Calculated properties

Compound  Space group  System  Functional  Result
Sc2HfIn  #123  (110) face, 4.6 Å slab  hybrid DFT (HSE06)  workfunction 3.7 eV
Pt7SnSb2  #139  (100) face, 5.9 Å slab  rev-vdW-DF2  average DOS within approximately ±0.2 eV of the Fermi level 0.771 states/eV per atom
NaAgGa2S4  #82  -  DFT (r2SCAN)  lattice parameter along the a axis 5.982 Å; lattice constant c 9.913 Å
InGa5As4Sb2  #25  germanium replacing gallium (GeGa) (site 3 of 5), 1 in every 10 substituted  DFT (r2SCAN)  lattice parameter along the a axis 4.226 Å; b-axis lattice constant 4.161 Å; lattice constant c 17.71 Å; doped-site bond distance d_avg, averaged over the 4 nearest neighbours 2.601 Å; relative change in mean atomic volume 1.179 %
LiMnO4  Cmcm  -  HISS  calculated widest band gap in the vicinity of the Fermi level 3.101 eV; calculated energy of the lowest unoccupied state relative to the highest occupied state 3.101 eV
HfFeB4  #65  sulfur replacing boron (SB) (site 2 of 3), 1 in every 16 substituted  DFT-PBEsol  average DOS within approximately ±0.4 eV of the Fermi level 0.375 states/eV per atom
Ge2SeTe  #160  (11-20) face, 8.2 Å slab  hybrid DFT (HSE06)  electron affinity (EA) 3.9 eV
Rb2MgHF3  Immm  -  SevenNet-0 (machine-learned potential)  ΔEf -2.3 eV atom⁻¹